gold (Au) in #225, +3% biaxial strain in the (111) plane, other dimensions held by N12 → ρ_0λ within the basal plane 8.826 10⁻¹⁶ Ω m², ρλ figure of merit for c-axis transport 8.726 10⁻¹⁶ Ω m², strain energy 25.94 meV per atom, ⟨σ_∥⟩ (tension positive) 7.676 GPa
CaFe3ZnAl in P2/m by r2SCAN+rVV10 → net spin moment 1.2 μB/atom
BiKO2 in #15, +3% biaxial strain in the (010) plane, other dimensions held by B1WC → calculated bandgap 2.8 eV
In6Hg3Hf2La in #12 by DFT-PBEsol → volume 22 Å³ per atom
ThCaRb2S4 in #10 by r2SCAN+rVV10 → calculated E_g (direct) 2.739 eV
ScTi2B4 in Immm by DFT-PBEsol → volume 10 Å³ per atom
Cd2ScBiO6 in R3 by MACE-MPA-0 (machine-learned potential) → C44 57.16 GPa, Poisson's ratio (Hill) 0.325, v_L (polycrystal) 5.493 km s⁻¹, shear sound speed (polycrystalline) 2.800 km s⁻¹, elastic Debye temperature θ_D 392.4 K
MoZrSe2Te2 in #156 by DFT (LDA) → calculated bandgap 0.0 eV